Simulation summary

With transition-state theory on rev-vdW-DF2//r2SCAN+rVV10 (no better than guessing on published processes), we obtain for the initial uptake of dicarbonyl(methylcyclopentadienyl)(nitrosyl)molybdenum after the inhibitor acetylacetone (enol) (100 Pa; a layer with a one-molecule gap in each cell wherever it stays) on pristine Mo(110) compared with an amorphous Si3N4 surface carrying 4.3 NH2 and 4.3 NH groups per nm² (precursor pressure at the surface 10 Pa) (remark: this method missed its lab check on sticking probabilities; first steps on ideal surfaces, not a film's selectivity; one patch of a glass that a learned potential made; the slab has a lower form; this approach missed its lab check on selectivity; uptake on Mo(110) may be too high) a log10 of the uptake rate on Mo(110) over that on Si3N4 (150 °C) of 12.9, a log10 of the uptake rate on Mo(110) over that on Si3N4 (250 °C) of 11.5 and a log10 of the uptake rate on Mo(110) over that on Si3N4 (350 °C) of 10.5.